Calculated properties

According to rev-vdW-DF2, monoclinic GeSi3O8 in No. 5 has a calculated minimum direct energy gap of 4.766 eV.